First-principles data

Fr2RbFeF6 (Fm-3m) by r2SCAN+U shifted to the HSE06 gap -> photon energy hν at the 10 per micron onset of direct absorption 6.57 eV, direct-transition absorption coefficient α(589 nm) 0.00 per μm, ideal solar conversion efficiency of a 0.5 micron thick PV cell without phonon-assisted absorption 0.0 %
CuFeCrS4 (P4122) by r²SCAN -> C11 161 GPa, C12 59.1 GPa, C13 66.5 GPa, C33 150 GPa, C44 46.6 GPa, C66 39.9 GPa
C4H32Ca3O26P2 (P-1) by r2SCAN+rVV10 -> electron DOS effective mass 4.0 m₀, conduction-band effective DOS at 300 K 2e+20 cm^-3, CB1–CB2 separation 0.03 eV, hole effective mass mp* 6.8 m₀, m*_DOS,h 6.9 m₀, effective density of states in the valence band at 300 K 4.5e+20 cm^-3
VSb3(PO4)4 (Pm) by r2SCAN+U -> V 3d PDOS per atom integrated over occupied states 3.0, band center ε_3d − E_VBM of occupied V states -2.31 eV, Sb 5s PDOS per atom integrated over occupied states 1.7, band center ε_5s − E_VBM of occupied Sb states -6.51 eV, Sb 5p PDOS per atom integrated over occupied states 1.3, band center ε_5p − E_VBM of occupied Sb states -5.37 eV
Hf2AuAl (Amm2) by r²SCAN -> interband ε2 at 0.5 eV 37, interband ε2 at 0.75 eV 28, interband ε2 at 1 eV 31, interband ε2 at 1.25 eV 29, interband ε2 at 1.5 eV 19, interband ε2 at 2 eV 14
Bi2In2Te5 (P-3m1) by r2SCAN+rVV10 -> CIE L* 83, color coordinate a* 0.00, CIE b* -4, CIELAB chroma C* 4
CaYPt2 (Pmn21) by r²SCAN -> interband ε2 at 3 eV 15, interband ε2 at 5 eV 6.7
VWPt4 (P4/mmm) by r²SCAN -> V 3d contribution to N(EF) in states per eV per V atom 1.26, W 5d contribution to N(EF) in states per eV per W atom 0.67, Pt 5d contribution to N(EF) in states per eV per Pt atom 0.35